First-principles data

## Zr2MoAl3 (P63/mmc), compare: mixture
RPBE results
V0 (RPBE): 18.39 A^3/atom
E_form (GGA-RPBE): -0.404 eV per atom
maximum local magnetic moment (RPBE): 0.00 μ_B